Simulation summary

RPBE//rev-vdW-DF2 run on Ru(acac)3 on the Al-covered Ru(0001) surface (Al coverage 13.2 nm⁻²), 1.59 nm² cell, acac: acetylacetonate (remark: the same calculation in rev-vdW-DF2 missed its lab check on clean surfaces; the search may have missed a lower arrangement of the layer; it binds differently on the clean surface) finished: adsorption energy relative to that on the clean surface (positive = destabilized) = -0.73 eV